Calculated properties

When O-segregated Mo(110)/Ru(0001) coincidence interface (1 solute per 1.05 nm², 15:16 surface unit cell match, twist angle 24.7°, Ru strain 3% and 0.9%) is calculated with PBEsol (remark: the same calculation in r2SCAN missed its lab check; an idealized interface, with no sites tried inside the Ru), the solute-induced change in the work of separation per solute atom in the Rice-Wang model, solute on the Mo side after fracture (negative = embrittling) is -3.03 eV. We ran r2SCAN on N impurity at the (10-12) symmetric tilt boundary with [1-210] tilt axis in hexagonal close-packed Ru (solute coverage of one atom per 0.69 nm²) (remark: only its sign was checked against measurements) and found that its Rice-Wang ΔW<sub>sep</sub> per solute, most favorable free-surface site on either side of the fracture (< 0 embrittling) is -1.68 eV and its change in the Griffith work of interfacial separation due to the solute (most stable site on either fracture surface) is -0.39 J m-2. When Cl substituting for Co at the coincidence interface of Si-terminated CoSi2(111) with Ti(0001) (1 solute per 0.86 nm², 7:12 surface unit cell match, twist angle 10.9°, Ti strain -2.2% and -2.2%) is calculated with r2SCAN (remark: this method missed its lab check; an idealized interface, with no sites tried inside the Ti; the partner has distorted; the fracture surfaces are metastable; a lower, rearranged form isn't counted; the host has moments that may be an artifact; the interface was relaxed in a higher electronic state; the conductor would break within itself first), the solute-induced change in the work of separation per solute atom in the Rice-Wang model, solute on the Ti side after fracture (negative = embrittling) is -5.06 eV and the work of separation with solute minus that without, per area (solute on the Ti side of the fracture) is -0.95 J m-2. We ran RPBE on Mg segregant at the N-terminated Cu(111)/WC-type TaN(0001) coincidence interface (solute coverage 1 atom per 0.66 nm², 4:3 coincidence cell, 30° rotation, TaN strained -0.6% and -0.6%) (remark: the same calculation in r2SCAN missed its lab check; an idealized interface, with no sites tried inside the TaN; the fracture surfaces are metastable) and found that its solute-induced change in the work of separation per solute atom in the Rice-Wang model, solute on the TaN side after fracture (negative = embrittling) is -0.33 eV. We ran r2SCAN on F-doped Σ3 (112)[1-10] symmetric tilt grain boundary of fcc Rh (solute coverage of one atom per 0.71 nm²) (remark: only its sign was checked against measurements) and found that its Rice-Wang ΔW<sub>sep</sub> per solute, most favorable free-surface site on either side of the fracture (< 0 embrittling) is -3.21 eV and its change in the Griffith work of interfacial separation due to the solute (most stable site on either fracture surface) is -0.73 J m-2. We ran PBEsol on Cl substituting for Si at the (111) twin boundary in MnP-type NiSi (one solute atom per 1.14 nm²) (remark: not checked against measurements; the cut leaves faces that lie above the crystal's plain ones) and found that its Rice-Wang ΔW<sub>sep</sub> per solute, most favorable free-surface site on either side of the fracture (< 0 embrittling) is -3.31 eV. We ran r2SCAN on Cu at the coincidence interface of Ru(0001) with Ti-terminated TiN(111) (one solute atom per 1.01 nm², matched at 16:13 surface cells, rotated by 13.9°, TiN strained by 0.3% and 0.3%) (remark: this method missed its lab check; an idealized interface, with no sites tried inside the TiN; the conductor would break within itself first) and found that its solute-induced change in the work of separation per solute atom in the Rice-Wang model, solute on the TiN side after fracture (negative = embrittling) is -0.10 eV and its change in work of separation per unit area, solute on the TiN fracture surface is -0.02 J m-2. When grain-boundary S in fcc Cu (Σ27 symmetric tilt, (115) plane, [1-10] axis) (solute coverage of one atom per 1.00 nm²) is calculated with PBEsol (remark: only its sign in r2SCAN was checked against measurements; the fracture surfaces are metastable), the Rice-Wang ΔW<sub>sep</sub> per solute, most favorable free-surface site on either side of the fracture (< 0 embrittling) is -2.22 eV.